Computed values

Task: estimate the r2SCAN result for NiPt2Se3 (P42/mbc).
Answer: calculated smallest direct band-gap energy E_g,dir 0.34 eV

Q: What does HSE06 give for orthorhombic ordered In0.5Ga0.5As0.5P0.5 (I2_12_12_1, #24)?
A: The calculated smallest direct band-gap energy E_g,dir is 1.31 eV, the volumetric mass density is 4.99 g/cc and the energy relative to the most stable decomposition products is 38 meV per atom.

Task: estimate the HSE06 result for ZrGe2O6 (P-31m).
Answer: calculated smallest direct band-gap energy E_g,dir 5.50 eV

Q: What does HSE06 give for BiIn7Sb2Te6 (P1)?
A: The calculated smallest direct band-gap energy E_g,dir is 0.94 eV, the volumetric mass density is 5.78 g/cc and the energy relative to the most stable decomposition products is 22 meV per atom.

Q: What does r²SCANh give for orthorhombic LiMg4ReC4 (Pmmn, #59)?
A: The calculated smallest direct band-gap energy E_g,dir is 1.61 eV and the volumetric mass density is 4.22 g/cc.

Q: What does HSE06 give for Cu2GeO3 (Cmc21)?
A: The calculated smallest direct band-gap energy E_g,dir is 2.50 eV, the volumetric mass density is 3.39 g/cc and the energy relative to the most stable decomposition products is 74 meV per atom.

Q: What does HSE06 give for Zr2O3S (P4/nmm)?
A: The calculated smallest direct band-gap energy E_g,dir is 2.76 eV.

Task: estimate the HSE06 result for orthorhombic perovskite LaYO3.
Answer: calculated smallest direct band-gap energy E_g,dir 6.33 eV and calculated electronic band gap E_g with SOC included 6.31 eV